With PBEsol, we obtain for Co8CrFe3 (#8) (remark: doubtful) a net moment of 1.2 μB per atom.
Calculations on double perovskite Ba2DyO6Sb with MS0 yield a net moment of 0.5 μB per atom.
Calculations on CoIr2 (#12) with PBEsol+SOC yield a net moment of 0.6 μB per atom.
Calculations on Fe2GaMgRu4 (#123) with PBEsol yield a net moment of 0.7 μB per atom.
With LDA, we obtain for YNiO3 (Pnma) a net moment of 0.1 μB per atom.
With r2SCAN+rVV10, we obtain for CoFeMn2NiPd (#107) a net moment of 2.3 μB per atom.
With HSE06, we obtain for the (0001) surface of Ba2NiF6 (P-3m1) (9.0 Å film) a net moment of 0.2 μB per atom.
With BEEF-vdW, we obtain for the (100) surface of UNi2As2 (P4/nmm) (4.1 Å film) a net moment of 0.4 μB per atom.
With PBEsol, we obtain for Co3Pd (#187) a net moment of 1.3 μB per atom.
With HISS, we obtain for the (110) face of GaS8Ti2V2 (#44) (thickness t = 4.8 Å) a net moment of 0.4 μB per atom.
With r2SCAN+rVV10, we obtain for the (010) surface of Co2Pt2NiAl (C2/m) (5.5 Å film) a net moment of 0.8 μB per atom.
With r2SCAN, we obtain for the (0001) face of hcp Co (thickness t = 9.9 Å) a net moment of 1.8 μB per atom.